{"formula": "Al8Fe5", "sg": "I-43m, no. 217", "case": "As_Al defect (12-fold site), substitution level 1/16", "xc": "r²SCAN", "substitution energy [eV]": 1.02}
{"formula": "beta-TaLi3O4", "case": "Pt_Li defect (site 3 of 3), substitution level 1/12", "xc": "PBEsol", "substitution energy [eV]": 6.59}
{"formula": "Ni4IrCa2Sb3", "sg": "C222, no. 21", "case": "Ag_Ni defect (site 3 of 3), substitution level 1/12", "xc": "optB86b-vdW", "remark": "doubtful: it includes the strain energy of another functional's geometry", "substitution energy [eV]": 0.79}
{"formula": "Nb5Si3", "sg": "P63/mcm", "case": "Mn substituting for Si, 1 in 12", "xc": "r²SCAN", "substitution energy [eV]": 2.43}
{"formula": "Al2Mo3C", "sg": "P4132, no. 213", "case": "Hg_Al defect, substitution level 1/8", "xc": "HSE06", "substitution energy [eV]": 1.04}
{"formula": "Cu2BaO2", "sg": "I41/amd, no. 141", "case": "As_O defect, substitution level 1/12", "xc": "MACE-MPA-0 (machine-learned potential)", "substitution energy [eV]": 3.75}
{"formula": "B11 AgTi", "sg": "P4/nmm, no. 129", "case": "Cd_Ag defect, substitution level 1/16", "xc": "LDA", "remark": "doubtful: it includes the strain energy of another functional's geometry", "substitution energy [eV]": -0.10}
{"formula": "niggliite (SnPt)", "case": "Hf_Sn defect, substitution level 1/16", "xc": "PBEsol", "substitution energy [eV]": -0.68}
{"formula": "SnWS4", "case": "Al_Sn defect in a sheet, substitution level 1/6", "xc": "HSE06", "remark": "doubtful: the cells may differ in a second way, such as a distortion that only some of them made, so their differences needn't come from the stated change", "substitution energy [eV]": -1.84}
{"formula": "Ba3MgAg2", "sg": "P4/mmm", "case": "Cu substituting for Ag, 1 in 8", "xc": "PET-MAD-S 1.6 (machine-learned potential)", "substitution energy [eV]": 0.79}
{"formula": "M'-type TaGdO4", "case": "Sn_Ta defect, substitution level 1/4", "xc": "HSE06", "remark": "doubtful: it includes the strain energy of another functional's geometry", "substitution energy [eV]": 7.83}
{"formula": "CsCl-type RuSi", "case": "Pt_Si defect, substitution level 1/16", "xc": "PET-OMat-S (machine-learned potential)", "substitution energy [eV]": 1.98}
{"formula": "In3Pd13", "sg": "Amm2, no. 38", "case": "Zn_In defect (next to 1 In and 11 Pd), substitution level 1/6", "xc": "r2SCAN+D3(BJ)", "remark": "doubtful: it includes the strain energy of another functional's geometry", "substitution energy [eV]": 0.60}
{"formula": "MoTiW2Se8", "sg": "Cm, no. 8", "case": "Ta_W defect (site 2 of 2), substitution level 1/4", "xc": "rVV10", "substitution energy [eV]": -0.76}
{"formula": "Mg9Si5", "sg": "P63/m", "case": "Ni substituting for Mg (11-fold site), 1 in 18", "xc": "MS-PBEl", "remark": "doubtful: it includes the strain energy of another functional's geometry", "substitution energy [eV]": 1.12}
{"formula": "La3Pt2In3", "sg": "P-62m", "case": "Ca substituting for La, 1 in 9", "xc": "HSE06", "substitution energy [eV]": 0.68}